r²SCAN gives Ar bound to the N vacancy in TiN in Fm-3m (Ar coordination: 6 Ti + 12 N) an Ar vibrational energy ħω (lowest of three modes, frozen host lattice) of 33 meV, an intermediate ħω of the three localized Ar modes in a rigid host lattice of 33 meV and a highest Ar vibrational frequency ħω in the rigid-lattice approximation of 33 meV.
r²SCAN gives Ar_i in Al3Sc in Pm-3m (most stable site, Ar takes a site of Al and pushes that atom out, Ar next to 9 Al and 4 Sc, host Al displaced off the lattice sites) an Ar vibrational energy ħω (lowest of three modes, frozen host lattice) of 14 meV, an intermediate ħω of the three localized Ar modes in a rigid host lattice of 14 meV and a highest Ar vibrational frequency ħω in the rigid-lattice approximation of 23 meV.
r²SCAN predicts that Ar hopping between interstitial positions in Cu in Fm-3m (at rest Ar takes a site of Cu and pushes that atom out, at the highest saddle for diffusion in three dimensions, Ar next to 7 Cu) has a lower Ar vibrational frequency ħω normal to the jump path in a rigid host lattice of 37 meV and a higher vibrational energy ħω of Ar perpendicular to the migration path (host atoms fixed) of 37 meV.